Simulation summary

A surface Mo atom (bonded to H, O and 10 Mo, and to Si of the adsorbate; 1.1 Å below the adsorbate-free surface's top heavy atom) beside reacted trisilylamine (split into H6NSi3 (on Mo and O) and 3 × H (on Mo)) on Mo(110)-(2×1) with 0.5 ML of O in threefold hollow sites (adsorbate coverage of 0.89 per nm²) was studied in RPBE ΔSCF on r²SCAN+rVV10 geometries (remark: its lab check passed, but had no case like this; other products may be lower), where its Mo 3d5/2 core-level binding energy relative to E<sub>F</sub> (calibrated against one experimental peak) equals 227.93 eV and its Mo 3d5/2 chemical shift referenced to the substrate's own Mo 3d5/2 line equals 0.04 eV.